Simulation summary

Compound; Symmetry; System; Theory; Remark; Result
alpha-Al2O3; R-3c; Sn on Al's site, charge -1, no free-carrier scattering, 1e20 defects/cm³; HSE06 (partly with r2SCAN force constants) + T-matrix and Boltzmann transport; "the same calculation in r2SCAN missed its lab check on dopants that give free carriers; the defect's scattering is probably a little low; may not be converged in the phonon mesh"; "lattice thermal conductivity perpendicular to the c axis at 300 K 25.0 W/(m·K); κ_ph(300 K) along c 25.9 W/(m·K)"
4H-SiC; -; Be dopant on a C site (Be_C), 4H polytype, C k site, charge state +4, off-site Be resembling an interstitial-vacancy pair, free-carrier scattering neglected, directionally averaged; PBEsol (partly with r2SCAN force constants) + T-matrix and Boltzmann transport; "the same calculation in r2SCAN missed its lab check on dopants that give free carriers; the defect's scattering is probably a little low; from a small supercell, whose images affect the defect strongly"; "phonon thermal conductivity at 300 K and a defect density of 1 × 10¹⁷ cm⁻³ 423 W/(m·K); phonon thermal conductivity at 300 K and a defect density of 1 × 10¹⁸ cm⁻³ 408 W/(m·K); lattice heat conductivity for 1 × 10¹⁹ defects per cubic centimeter at 300 K 326 W/(m·K); lattice thermal conductivity κ_L (300 K, 1e20 defects/cm³) 176 W/(m·K)"
zinc-blende GaP; F-43m; Mo on Ga's site, charge -1, no free-carrier scattering, 1e20 defects/cm³; HSE06 (partly with r2SCAN force constants) + T-matrix and Boltzmann transport; "the same calculation in r2SCAN missed its lab check on dopants that give free carriers; the defect's scattering is probably a little low; from a small supercell, whose images affect the defect strongly"; lattice thermal conductivity κ_L at 300 K including only the force-constant perturbation of the defect 86.9 W/(m·K)
wurtzite AlN; P6₃mc; Hf dopant on an Al site (Hf_Al), +1 charge state, 1 × 10²⁰ defects per cm³, excluding scattering by free carriers, isotropic average; r2SCAN + T-matrix and Boltzmann transport; "this method missed its lab check on dopants that give free carriers; the defect's scattering is probably a little low"; "lattice thermal conductivity κ_L at 300 K for a boundary mean free path of 20 nm 28.9 W/(m·K); lattice thermal conductivity κ_L at 300 K for a boundary mean free path of 100 nm 57.8 W/(m·K); lattice thermal conductivity κ_L at 300 K for a boundary mean free path of 1000 nm 82.8 W/(m·K)"
diamond cubic Si; -; Fe at a substitutional site (Fe_Si), charge state -1, 1 unpaired electron, free-carrier scattering neglected, defect concentration 1 × 10²⁰ cm⁻³; r2SCAN + T-matrix and Boltzmann transport; "this method missed its lab check on dopants that give free carriers; leaves out scattering by the defect's spin or reorientation; rough, as its electronic state depends on the k-points"; "lattice thermal conductivity κ_L at 300 K for a boundary mean free path of 20 nm 12.6 W/(m·K); lattice thermal conductivity κ_L at 300 K for a boundary mean free path of 100 nm 23.0 W/(m·K); lattice thermal conductivity κ_L at 300 K for a boundary mean free path of 1000 nm 31.0 W/(m·K)"
zinc-blende GeSi; F-43m; Y on Si's site, ordered model, charge +1, Y relaxed off the site, no free-carrier scattering, 1e20 defects/cm³; r2SCAN + T-matrix and Boltzmann transport; "this method missed its lab check on dopants that give free carriers; rough, as its electronic state depends on the k-points; the real, disordered material conducts heat much less well; sensitive to a small gap between the defect's levels"; "phonon thermal conductivity at 300 K with the defect's mass mismatch but unchanged force constants 74.9 W/(m·K); lattice thermal conductivity κ_L at 300 K including only the force-constant perturbation of the defect 33.4 W/(m·K)"
BN; F4̄3m; Ni dopant on a B site (Ni_B), neutral charge state, spin moment 3 μ_B, defect density 1×10²⁰ cm⁻³; PBEsol (partly with r2SCAN force constants) + T-matrix and Boltzmann transport; "the same calculation in r2SCAN missed its lab check; leaves out scattering by the defect's spin or reorientation; from a small supercell, whose images affect the defect strongly"; "lattice thermal conductivity κ_L at 300 K for a boundary mean free path of 20 nm 58.2 W/(m·K); lattice thermal conductivity κ_L at 300 K for a boundary mean free path of 100 nm 143 W/(m·K); lattice thermal conductivity κ_L at 300 K for a boundary mean free path of 1000 nm 246 W/(m·K)"
alpha-Ga2O3; R-3c; Zn on Ga's site, charge -1, no free-carrier scattering, 1e20 defects/cm³, averaged over directions; HSE06 (partly with r2SCAN force constants) + T-matrix and Boltzmann transport; "the same calculation in r2SCAN missed its lab check on dopants that give free carriers; the defect's scattering is probably a little low"; "lattice thermal conductivity κ_L at 300 K for a boundary mean free path of 20 nm 5.56 W/(m·K); lattice thermal conductivity κ_L at 300 K for a boundary mean free path of 100 nm 8.45 W/(m·K); lattice thermal conductivity κ_L at 300 K for a boundary mean free path of 1000 nm 12.2 W/(m·K)"
MgO; Fm-3m; Hf on Mg's site, charge +2, no free-carrier scattering, 1e20 defects/cm³; PBEsol (partly with r2SCAN force constants) + T-matrix and Boltzmann transport; the same calculation in r2SCAN missed its lab check on dopants that give free carriers; phonon thermal conductivity at 300 K with the defect's mass mismatch but unchanged force constants 42.3 W/(m·K)
zinc-blende InP; F-43m; Se on P's site, charge +1, no free-carrier scattering, 1e20 defects/cm³; HSE06 (partly with r2SCAN force constants) + T-matrix and Boltzmann transport; "the same calculation in r2SCAN missed its lab check on dopants that give free carriers; the defect's scattering is probably a little low"; lattice thermal conductivity κ_L at 300 K including only the force-constant perturbation of the defect 46.1 W/(m·K)
GaInZnO₄; R3m; Ga vacancy, ordered host, defect charge -3, defect density 1E20/cm³, carrier scattering of phonons omitted, direction-averaged; PBEsol (partly with r2SCAN force constants) + T-matrix and Boltzmann transport; "the same calculation in r2SCAN missed its lab check on dopants that give free carriers; the defect's scattering is probably a little low; the real, disordered material conducts heat much less well; a lower structure may have been missed; this charge state may not be the stable one"; "lattice thermal conductivity κ_L at 300 K for a boundary mean free path of 20 nm 4.20 W/(m·K); lattice thermal conductivity κ_L at 300 K for a boundary mean free path of 100 nm 6.66 W/(m·K); lattice thermal conductivity κ_L at 300 K for a boundary mean free path of 1000 nm 10.9 W/(m·K)"
cubic diamond (C); -; Fe at a substitutional site (Fe_C), electrically neutral, 1x10^20 defects/cc; HSE06 (partly with r2SCAN force constants) + T-matrix and Boltzmann transport; "the same calculation in r2SCAN missed its lab check; from a small supercell, whose images affect the defect strongly"; "phonon thermal conductivity at 300 K with the defect's mass mismatch but unchanged force constants 749 W/(m·K); lattice thermal conductivity κ_L at 300 K including only the force-constant perturbation of the defect 1160 W/(m·K)"
wurtzite ZnO; -; Ta dopant on a Zn site (Ta_Zn), +3 charge state, 1 × 10²⁰ defects per cm³, excluding scattering by free carriers, isotropic average; PBEsol (partly with r2SCAN force constants) + T-matrix and Boltzmann transport; the same calculation in r2SCAN missed its lab check on dopants that give free carriers; phonon thermal conductivity at 300 K with the defect's mass mismatch but unchanged force constants 30.7 W/(m·K)
GaSb-I; -; H dopant on a Sb site (H_Sb), q = -2, H relaxed into a vacancy–H_i-like complex, phonon–electron scattering omitted, n_def = 1 × 10^20 cm^-3; HSE06 (partly with r2SCAN force constants) + T-matrix and Boltzmann transport; "the same calculation in r2SCAN missed its lab check on dopants that give free carriers; the defect's scattering is probably a little low; from a small supercell, whose images affect the defect strongly; rough, as an atom is too loosely held to be harmonic"; lattice thermal conductivity κ_L at 300 K including only the force-constant perturbation of the defect 8.75 W/(m·K)
wurtzite GaN; P6₃mc; B dopant on a Ga site (B_Ga), uncharged defects, mean over crystal directions; PBEsol (partly with r2SCAN force constants) + T-matrix and Boltzmann transport; "the same calculation in r2SCAN missed its lab check; from a small supercell, whose images affect the defect strongly"; "phonon thermal conductivity at 300 K and a defect density of 1 × 10¹⁷ cm⁻³ 224 W/(m·K); phonon thermal conductivity at 300 K and a defect density of 1 × 10¹⁸ cm⁻³ 222 W/(m·K); lattice heat conductivity for 1 × 10¹⁹ defects per cubic centimeter at 300 K 208 W/(m·K); lattice thermal conductivity κ_L (300 K, 1e20 defects/cm³) 146 W/(m·K); phonon heat conductivity for 1 × 10²¹ defects per cubic centimeter at 300 K 63.5 W/(m·K)"
zinc blende GaAs; -; Sb dopant on a Ga site (Sb_Ga), charge state +1, 1 unpaired electron, free-carrier scattering neglected, defect concentration 1 × 10²⁰ cm⁻³; r2SCAN + T-matrix and Boltzmann transport; "this method missed its lab check on dopants that give free carriers; the defect's scattering is probably a little low; leaves out scattering by the defect's spin or reorientation"; "lattice thermal conductivity κ_L at 300 K for a boundary mean free path of 20 nm 5.46 W/(m·K); lattice thermal conductivity κ_L at 300 K for a boundary mean free path of 100 nm 9.87 W/(m·K); lattice thermal conductivity κ_L at 300 K for a boundary mean free path of 1000 nm 14.5 W/(m·K)"
β-Si₃N₄; -; As dopant on a N site (As_N), N(6h) site, q = +2, off-site As resembling an interstitial-vacancy pair, phonon-electron scattering neglected, directionally averaged; r2SCAN + T-matrix and Boltzmann transport; "this method missed its lab check on dopants that give free carriers; the defect's scattering is probably a little low; this method makes the pure crystal's conductivity far too high"; "phonon thermal conductivity at 300 K and a defect density of 1 × 10¹⁷ cm⁻³ 203 W/(m·K); phonon thermal conductivity at 300 K and a defect density of 1 × 10¹⁸ cm⁻³ 190 W/(m·K); lattice heat conductivity for 1 × 10¹⁹ defects per cubic centimeter at 300 K 134 W/(m·K); lattice thermal conductivity κ_L (300 K, 1e20 defects/cm³) 55.2 W/(m·K)"
cubic BAs; F4̄3m; Be dopant on a B site (Be_B), q = -1, without phonon-carrier scattering; r2SCAN + T-matrix and Boltzmann transport; this method missed its lab check on dopants that give free carriers; "phonon thermal conductivity at 300 K and a defect density of 1 × 10¹⁷ cm⁻³ 1440 W/(m·K); phonon thermal conductivity at 300 K and a defect density of 1 × 10¹⁸ cm⁻³ 1360 W/(m·K); lattice heat conductivity for 1 × 10¹⁹ defects per cubic centimeter at 300 K 909 W/(m·K); lattice thermal conductivity κ_L (300 K, 1e20 defects/cm³) 306 W/(m·K); phonon heat conductivity for 1 × 10²¹ defects per cubic centimeter at 300 K 102 W/(m·K)"
m-ZrO₂; -; As dopant on a Zr site (As_Zr), q = -1, without scattering by free carriers, defect density 1e20 cm^-3, a < b < c setting; r2SCAN + T-matrix and Boltzmann transport; "this method missed its lab check on dopants that give free carriers; the defect's scattering is probably a little low; the host's anharmonic force constants fit less well than usual"; "κ_L along a at 300 K 9.54 W/(m·K); phonon thermal conductivity in the b direction at 300 K 11.2 W/(m·K); lattice thermal conductivity κ_L along c* at 300 K 8.52 W/(m·K)"
B3 AlAs; -; Si interstitial defect (Siᵢ), q = +2, defect density 1×10²⁰ cm⁻³, without phonon-carrier scattering; HSE06 (partly with r2SCAN force constants) + T-matrix and Boltzmann transport; "the same calculation in r2SCAN missed its lab check on dopants that give free carriers; the defect's scattering is probably a little low"; "lattice thermal conductivity κ_L at 300 K for a boundary mean free path of 20 nm 6.20 W/(m·K); lattice thermal conductivity κ_L at 300 K for a boundary mean free path of 100 nm 11.6 W/(m·K); lattice thermal conductivity κ_L at 300 K for a boundary mean free path of 1000 nm 18.5 W/(m·K)"
diamond-cubic Ge; Fd-3m; interstitial Si, neutral, 1e20 defects/cm³; r2SCAN + T-matrix and Boltzmann transport; this method missed its lab check; phonon thermal conductivity at 300 K including only the defect's force-constant perturbation and not its mass 30.2 W/(m·K)
B3 AlP; -; Ta dopant on an Al site (Ta_Al), neutral charge state, spin moment 2 μ_B, defect density 1×10²⁰ cm⁻³; r2SCAN + T-matrix and Boltzmann transport; "this method missed its lab check; leaves out scattering by the defect's spin or reorientation"; "phonon thermal conductivity at 300 K with the defect's mass mismatch but unchanged force constants 40.4 W/(m·K); lattice thermal conductivity κ_L at 300 K including only the force-constant perturbation of the defect 79.0 W/(m·K)"